Calculated properties

[DFT-r2SCAN] hexagonal Ga3Nb2Zr3 in P6_3/mcm, no. 193, (10-11)-oriented surface: work function φ = 3.54 eV